Calculated properties

Calculations on a Ga atom (bonded to 4 O; 2.96 Å from the defect) at interstitial H (charge -1; as H on metal; nearest metals Zn at 1.5 Å, Ga at 2.5 Å, Ga at 2.7 Å, In at 2.9 Å and Ga at 3.0 Å) in a-InGaZnO$_{4}$ model prepared by cooling at 3 K/ps with LAK on r²SCAN geometries (remark: such values missed their lab check; a learned potential made the glass; usually not the lowest form at this charge; includes a lasting rearrangement of the glass) yield a quadrupole coupling C_Q of ⁷¹Ga of -13.0 MHz.